DFT results

## clean wurtzite ZnO(10-10) slab, ordered monolayer of the sulfonic acid C8H18O3S (R-SO3H → RSO3* + H*, R = octyl, H* on a surface anion), Γ = 2.39 molecules nm⁻², 2/cell
r2SCAN+rVV10 on rev-vdW-DF2 geometries results
remark: not checked against measurements
grafting energy per molecule from the vapour onto the ungrafted surface (favourable when negative): -3.50 eV